DFT results

Within HSE06, the F_O defect in amorphous InGaZnO$_{4}$ (mean over 5 sites with 1 In + 1 Ga + 1 Zn around the replaced O) (remark: a learned potential made the glass; not checked against measurements; some sites trap no further electrons; some of its traps are shallow in r2SCAN, and may ionise in a larger cell) is found to have a transition level below conduction band (+1/-1) of -0.91 eV.